m-HfO2, As-on-O substitution (As_O), on the O site with 4 Hf neighbours at a mean 2.20 Å, net spin 0 μB at charge +5 and 1 μB at charge +4, in a metastable form at charge +5 / r²SCAN (remark: it has rearranged away from the named sites; one charge is never the lowest (negative U); an unsure charge correction) / generalized coordinate change ΔQ, charge states +5/+4: 7.08 amu^½ Å / largest shift in atomic position between the relaxed +5 and +4 charge states: 0.56 Å